Computed values

vanadium monosulfide (VS) [Pnma, orthorhombic] by linear response in LDA → highest Stoner factor 0.76